DFT results

crystal  system  method  remark  initial-state O 1s core-level shift (CLS) from the mean O binding energy in the defect-free film [eV]  initial-state O 1s core-level binding energy shift relative to the same atom in the defect-free structure [eV]
amorphous In-Zn oxide (In:Zn = 2:1)  O atom (bonded to 1 In and 2 Zn; 3.54 Å from the defect) at interstitial H (charge -1; as a hydroxyl; nearest metals In at 2.2 Å, In at 2.5 Å, Zn at 2.5 Å, In at 2.9 Å and Zn at 3.2 Å)  r2SCAN meta-GGA  not checked against measurements; a learned potential made the glass; it may ionize in a larger cell; metals trap two of the electrons, and in HSE06 such forms are almost never as stable as charge +1; without the cell's charged background, about 0.2 eV higher per unit of positive charge; with the core hole its sign may differ  -0.73  0.08
amorphous InGaO_x (In/Ga = 2/1)  O atom (bonded to 2 In and 1 Ga; 2.91 Å from the defect) at an O vacancy (charge 0; the missing O was bonded to 1 In and 2 Ga; nearest metals In at 1.8 Å, Ga at 1.8 Å, Ga at 2.7 Å, Ga at 3.0 Å and In at 3.6 Å)  r2SCAN meta-GGA  not checked against measurements; a learned potential made the glass; the structure isn't a minimum in HSE06; it may ionize in a larger cell; with the core hole its sign may differ  -0.06  0.42
amorphous InGaO_x (In/Ga = 1/5)  O atom (bonded to 1 In and 2 Ga; 3.73 Å from the defect) at interstitial H (charge -1; as a hydroxyl; nearest metals Ga at 2.5 Å, Ga at 2.6 Å, Ga at 2.8 Å, Ga at 3.0 Å and Ga at 3.2 Å)  r2SCAN meta-GGA  not checked against measurements; a learned potential made the glass; metals trap two of the electrons, and in HSE06 such forms are almost never as stable as charge +1; includes a lasting rearrangement of the glass; without the cell's charged background, about 0.2 eV higher per unit of positive charge; with the core hole its sign may differ  -0.47  -0.13
amorphous InGaO_x (In/Ga = 1/1)  O atom (bonded to 3 In and 1 Ga; to 2 In and 1 Ga without the defect; 2.68 Å from the defect) at interstitial H (charge -1; as H on metal; nearest metals Ga at 1.5 Å, In at 2.3 Å, Ga at 3.2 Å, In at 3.3 Å and Ga at 3.3 Å)  r2SCAN meta-GGA  not checked against measurements; a learned potential made the glass; usually not the lowest form at this charge; without the cell's charged background, about 0.2 eV higher per unit of positive charge; with the core hole its sign may differ  0.11  0.38
amorphous indium gallium zinc oxide with an atomic ratio of In:Ga:Zn = 3:2:1  O atom (bonded to 2 In and 1 Ga; 1.95 Å from the defect) at interstitial H (charge -1; as a hydroxyl; nearest metals Ga at 2.4 Å, In at 2.8 Å, In at 3.0 Å, In at 3.2 Å and Ga at 3.2 Å)  r2SCAN meta-GGA  not checked against measurements; a learned potential made the glass; it may ionize in a larger cell; metals trap two of the electrons, and in HSE06 such forms are almost never as stable as charge +1; includes a lasting rearrangement of the glass; without the cell's charged background, about 0.2 eV higher per unit of positive charge; with the core hole its sign may differ  -0.12  0.25
amorphous indium gallium zinc oxide with an atomic ratio of In:Ga:Zn = 1:4:1  O atom (bonded to 1 In and 2 Ga; 2.92 Å from the defect) at an O vacancy holding two H (charge 0; as two H on metals; the missing O was bonded to 1 In, 1 Ga and 1 Zn; nearest metals Ga at 1.7 Å, Zn at 2.1 Å, In at 2.3 Å, Ga at 3.3 Å and Ga at 3.7 Å)  r2SCAN meta-GGA  not checked against measurements; a learned potential made the glass; with the core hole its sign may differ  0.54  0.35
amorphous InZnO_x (In/Zn = 5/1)  O atom (bonded to 2 In and 2 Zn; 3.39 Å from the defect) at interstitial H (charge +1; as a hydroxyl; nearest metals In at 2.4 Å, In at 2.6 Å, Zn at 2.8 Å, In at 2.8 Å and In at 2.8 Å)  r2SCAN meta-GGA  not checked against measurements; a learned potential made the glass; without the cell's charged background, about 0.2 eV higher per unit of positive charge; with the core hole its sign may differ  0.62  0.11
amorphous indium gallium zinc oxide with an atomic ratio of In:Ga:Zn = 1:1:2  O atom (bonded to 1 In and 2 Ga; to 1 In, 1 Ga and 1 Zn without the defect; 3.06 Å from the defect) at interstitial H (charge -1; as a hydroxyl; nearest metals Zn at 2.4 Å, Zn at 2.4 Å, Zn at 2.5 Å, Zn at 2.8 Å and In at 2.9 Å)  r2SCAN meta-GGA  not checked against measurements; a learned potential made the glass; it may ionize in a larger cell; metals trap two of the electrons, and in HSE06 such forms are almost never as stable as charge +1; includes a lasting rearrangement of the glass; without the cell's charged background, about 0.2 eV higher per unit of positive charge; with the core hole its sign may differ  -0.37  -0.28
amorphous In-Ga oxide (In:Ga = 1:2)  O atom (bonded to 1 In and 2 Ga; 3.28 Å from the defect) at an O vacancy holding one H (charge -1; as H on metal; the missing O was bonded to 3 Ga; nearest metals Ga at 1.6 Å, Ga at 2.1 Å, Ga at 2.9 Å, In at 3.1 Å and In at 3.4 Å)  r2SCAN meta-GGA  not checked against measurements; a learned potential made the glass; metals trap two of the electrons, and in HSE06 such forms are almost never as stable as charge +1; includes a lasting rearrangement of the glass; without the cell's charged background, about 0.2 eV higher per unit of positive charge; with the core hole its sign may differ  0.43  0.26
amorphous Ga-Zn oxide (Ga:Zn = 2:1)  O atom (bonded to 2 Ga and 2 Zn; 2.92 Å from the defect) at an O vacancy (charge 0; the missing O was bonded to 2 Ga and 1 Zn; nearest metals Ga at 1.4 Å, Ga at 1.7 Å, Zn at 2.1 Å, Ga at 3.5 Å and Ga at 3.8 Å)  r2SCAN meta-GGA  not checked against measurements; a learned potential made the glass; with the core hole its sign may differ  0.33  -0.01
glassy Ga2O3  O atom (bonded to 3 Ga; 2.87 Å from the defect) at an O vacancy with one H 3.0 Å away (charge -1; as H on metal; the missing O was bonded to 3 Ga; the metals nearest to the vacant site are Ga at 1.5 Å, Ga at 1.8 Å, Ga at 2.3 Å, Ga at 3.2 Å and Ga at 3.5 Å)  r2SCAN meta-GGA  not checked against measurements; a learned potential made the glass; metals trap two of the electrons; without the cell's charged background, about 0.2 eV higher per unit of positive charge; with the core hole its sign may differ  -0.08  0.03
amorphous In-Ga-Zn oxide (In:Ga:Zn = 2:3:1)  O atom (bonded to 1 In, 2 Ga and 1 Zn; 2.70 Å from the defect) at an O vacancy with one H 6.0 Å away (charge -1; as H on metal; the missing O was bonded to 1 In and 2 Ga; the metals nearest to the vacant site are In at 2.0 Å, Zn at 2.3 Å, Ga at 2.5 Å, Ga at 3.0 Å and In at 3.1 Å)  r2SCAN meta-GGA  not checked against measurements; a learned potential made the glass; it may ionize in a larger cell; metals trap two of the electrons, and in HSE06 such forms are almost never as stable as charge +1; without the cell's charged background, about 0.2 eV higher per unit of positive charge; with the core hole its sign may differ  0.02  0.01
amorphous Ga-Zn oxide (Ga:Zn = 1:1)  O atom (bonded to 1 Ga and 3 Zn; 2.73 Å from the defect) (the lower in shift of 2 such) at an O vacancy (charge +2; the missing O was bonded to 2 Ga and 2 Zn; nearest metals Ga at 1.8 Å, Ga at 2.0 Å, Zn at 2.1 Å, Zn at 2.6 Å and Zn at 3.4 Å)  r2SCAN meta-GGA  not checked against measurements; a learned potential made the glass; without the cell's charged background, about 0.2 eV higher per unit of positive charge; with the core hole its sign may differ  0.16  0.48
amorphous indium gallium zinc oxide with an atomic ratio of In:Ga:Zn = 2:1:3  O atom (bonded to 2 In and 2 Zn; 3.50 Å from the defect) at an O vacancy holding one H (charge -1; as H on metal; the missing O was bonded to 3 In; nearest metals In at 2.1 Å, In at 2.6 Å, In at 2.6 Å, Ga at 2.6 Å and Ga at 3.1 Å)  r2SCAN meta-GGA  not checked against measurements; a learned potential made the glass; the structure isn't a minimum in HSE06; it may ionize in a larger cell; metals trap two of the electrons, and in HSE06 such forms are almost never as stable as charge +1; without the cell's charged background, about 0.2 eV higher per unit of positive charge; with the core hole its sign may differ  0.04  0.02
amorphous Ga-Zn oxide (Ga:Zn = 5:1)  O atom (bonded to 3 Ga; 2.59 Å from the defect) at interstitial H (charge -1; as H on metal; nearest metals Ga at 1.7 Å, Zn at 1.7 Å, Ga at 3.0 Å, Ga at 3.1 Å and Ga at 3.2 Å)  r2SCAN meta-GGA  not checked against measurements; a learned potential made the glass; usually not the lowest form at this charge; includes a lasting rearrangement of the glass; without the cell's charged background, about 0.2 eV higher per unit of positive charge; with the core hole its sign may differ  0.06  0.37
amorphous GaZnO_x (Ga/Zn = 1/5)  O atom (bonded to 4 Zn; 3.59 Å from the defect) (the lower in shift of 2 such) at interstitial H (charge -1; as a hydroxyl; nearest metals Zn at 2.3 Å, Zn at 2.5 Å, Zn at 2.8 Å, Zn at 3.0 Å and Zn at 3.4 Å)  r2SCAN meta-GGA  not checked against measurements; a learned potential made the glass; metals trap two of the electrons, and in HSE06 such forms are almost never as stable as charge +1; includes a lasting rearrangement of the glass; without the cell's charged background, about 0.2 eV higher per unit of positive charge; with the core hole its sign may differ  -0.16  0.33
amorphous indium gallium zinc oxide with an atomic ratio of In:Ga:Zn = 2:1:2  O atom (bonded to 2 In and 2 Zn; 2.80 Å from the defect) at an O vacancy (charge +2; the missing O was bonded to 2 In, 1 Ga and 1 Zn; nearest metals Ga at 2.1 Å, Zn at 2.4 Å, In at 2.4 Å, In at 2.7 Å and Ga at 3.0 Å)  r2SCAN meta-GGA  not checked against measurements; a learned potential made the glass; includes a lasting rearrangement of the glass; without the cell's charged background, about 0.2 eV higher per unit of positive charge; with the core hole its sign may differ  0.25  0.21
low-density amorphous InGaZnO4 (5.24 g/cm³)  O atom (bonded to 2 In and 1 Ga; 3.05 Å from the defect) at an O vacancy with one H 2.3 Å away (charge +1; as H on metal; the missing O was bonded to 1 In, 1 Ga and 1 Zn; the metals nearest to the vacant site are In at 2.1 Å, Zn at 2.4 Å, Ga at 3.3 Å, In at 3.5 Å and Zn at 3.7 Å)  r2SCAN meta-GGA  not checked against measurements; a learned potential made the glass; includes a lasting rearrangement of the glass; without the cell's charged background, about 0.2 eV higher per unit of positive charge; with the core hole its sign may differ  0.01  0.11
amorphous GaZnO_x (Ga/Zn = 1/2)  O atom (bonded to 2 Ga and 2 Zn; 3.49 Å from the defect) at an O vacancy (charge +2; the missing O was bonded to 4 Zn; nearest metals Zn at 1.9 Å, Zn at 2.1 Å, Zn at 2.4 Å, Zn at 3.0 Å and Zn at 3.3 Å)  r2SCAN meta-GGA  not checked against measurements; a learned potential made the glass; without the cell's charged background, about 0.2 eV higher per unit of positive charge; with the core hole its sign may differ  0.15  -0.05
amorphous InZnO_x (In/Zn = 1/3)  O atom (bonded to 2 In and 1 Zn; to 2 In and 2 Zn without the defect; 3.33 Å from the defect) at interstitial H (charge +1; as a hydroxyl; nearest metals Zn at 2.4 Å, In at 2.5 Å, Zn at 2.5 Å, In at 2.6 Å and Zn at 3.0 Å)  r2SCAN meta-GGA  not checked against measurements; a learned potential made the glass; without the cell's charged background, about 0.2 eV higher per unit of positive charge; with the core hole its sign may differ  -0.07  -0.37
amorphous indium gallium zinc oxide with an atomic ratio of In:Ga:Zn = 5:1:6  O atom (bonded to 2 In and 2 Zn; 2.74 Å from the defect) at an O vacancy holding one H (charge +1; as H on metal; the missing O was bonded to 3 In and 1 Zn; nearest metals Zn at 2.0 Å, In at 2.3 Å, In at 2.4 Å, In at 2.8 Å and In at 2.8 Å)  r2SCAN meta-GGA  not checked against measurements; a learned potential made the glass; without the cell's charged background, about 0.2 eV higher per unit of positive charge; with the core hole its sign may differ  -0.55  -0.09
amorphous In-Ga-Zn oxide (In:Ga:Zn = 1:3:6)  O atom (bonded to 2 In and 2 Zn; 2.59 Å from the defect) at an O vacancy holding one H (charge -1; as H on metal; the missing O was bonded to 1 Ga and 3 Zn; nearest metals Ga at 1.8 Å, Zn at 2.0 Å, Zn at 2.0 Å, Zn at 2.6 Å and In at 3.3 Å)  r2SCAN meta-GGA  not checked against measurements; a learned potential made the glass; it may ionize in a larger cell; metals trap two of the electrons, and in HSE06 such forms are almost never as stable as charge +1; without the cell's charged background, about 0.2 eV higher per unit of positive charge; with the core hole its sign may differ  -0.36  -0.28
amorphous indium gallium zinc oxide with an atomic ratio of In:Ga:Zn = 1:1:4  O atom (bonded to 2 Ga and 2 Zn; to 2 Ga and 1 Zn without the defect; 3.39 Å from the defect) at an O vacancy holding one H (charge -1; as H on metal; the missing O was bonded to 2 Ga and 2 Zn; nearest metals Zn at 1.3 Å, Ga at 1.9 Å, Ga at 2.4 Å, Zn at 2.5 Å and Zn at 2.9 Å)  r2SCAN meta-GGA  not checked against measurements; a learned potential made the glass; metals trap two of the electrons, and in HSE06 such forms are almost never as stable as charge +1; without the cell's charged background, about 0.2 eV higher per unit of positive charge; with the core hole its sign may differ  0.45  0.07
amorphous indium gallium zinc oxide with an atomic ratio of In:Ga:Zn = 4:1:1  O atom (bonded to 2 In and 2 Zn; 3.90 Å from the defect) at an O vacancy holding one H (charge -1; as H on metal; the missing O was bonded to 1 In and 2 Ga; nearest metals Ga at 1.6 Å, In at 1.7 Å, Ga at 2.1 Å, In at 3.5 Å and In at 3.6 Å)  r2SCAN meta-GGA  not checked against measurements; a learned potential made the glass; it may ionize in a larger cell; metals trap two of the electrons, and in HSE06 such forms are almost never as stable as charge +1; without the cell's charged background, about 0.2 eV higher per unit of positive charge; with the core hole its sign may differ  0.11  -0.02
amorphous indium gallium zinc oxide with an atomic ratio of In:Ga:Zn = 3:1:1  O atom (bonded to 2 In and 1 Ga; 2.80 Å from the defect) at an O vacancy with one H 2.9 Å away (charge -1; as H on metal; the missing O was bonded to 2 In, 1 Ga and 1 Zn; the metals nearest to the vacant site are Ga at 1.4 Å, In at 2.0 Å, In at 2.2 Å, Zn at 2.4 Å and Ga at 3.2 Å)  r2SCAN meta-GGA  not checked against measurements; a learned potential made the glass; the structure isn't a minimum in HSE06; it may ionize in a larger cell; metals trap two of the electrons, and in HSE06 such forms are almost never as stable as charge +1; without the cell's charged background, about 0.2 eV higher per unit of positive charge; with the core hole its sign may differ  0.00  0.07